Simulation summary

Within HSE06, CsKTe [P4/nmm] is found to have a crystal density of 3.450 g/cc, a mean NN distance of 3.604 Å, an a-axis lattice constant of 5.590 Å, a c of 9.230 Å and a mean distance d_avg of the 9 nearest atoms from the Te site of 3.815 Å.
Cs2HgTe [Fm-3m] was studied in HSE06, where its ΔEf equals -0.85 eV per atom.
Within PBEsol, Cr2Tl [I4/mmm] is found to have a cell volume per atom of 14.6 Å^3/atom.
AlBP2 [P3m1] was studied in r2SCAN, where its lowest zone-center optical phonon frequency (negative if imaginary) equals 138.5 1/cm, its lattice thermal conductivity at room temperature, averaged over x, y and z equals 57.93 W m-1 K-1, its κL (⊥ c, 300 K) equals 58.87 W m-1 K-1, its κph ∥ c at room temperature equals 56.05 W m-1 K-1 and its orientation-averaged phonon thermal conductivity at room temperature for isotopically pure material equals 58.74 W m-1 K-1.
SnTaTi2 [Fm-3m] was studied in PBEsol, where its electronic DOS in a window of about ±0.2 eV centered on the Fermi energy equals 0.792 states/eV per atom, its Fermi velocity averaged over the Fermi surface equals 3.149 10⁵ m/s, its shear modulus (VRH average) equals 47.59 GPa, its VRH Young's modulus equals 129.1 GPa, its elastic stiffness coefficient c11 equals 194.9 GPa and its elastic stiffness coefficient c12 equals 127.4 GPa.
Au3In [P63/mmc] was studied in PBEsol, where its electronic DOS in a window of about ±0.2 eV centered on the Fermi energy equals 0.331 states/eV per atom.
Ba9Se2Te [C2/m] was studied in vdW-DF3-opt2, where its electronic DOS in a window of about ±0.4 eV centered on the Fermi energy equals 1.315 states/eV per atom.
CCr2Ga [C2/m] was studied in r2SCAN, where its lowest zone-center optical phonon frequency (negative if imaginary) equals 120.2 1/cm.